First-principles data

MACE-MPA-0 (machine-learned potential) predicts that ordered Mg₁.₅Cd₀.₅SnSe₃ (space group P4mm, No. 99) (remark: doubtful: it includes the strain energy of another functional's geometry) has a ΔE_f of -0.56 eV per atom.
r2SCAN meta-GGA gives ordered InTe₀.₂₅S₀.₇₅ (space group P2₁, No. 4) a ΔE_f of -0.60 eV per atom.
DFT (PBEsol) predicts that PbVO3 (space group P21/m) (spins ferromagnetic) has a ΔE_f of -1.93 eV per atom.
DFT (PBEsol) gives B₂CSe (space group I-42d, No. 122) a ΔE_f of 0.04 eV per atom.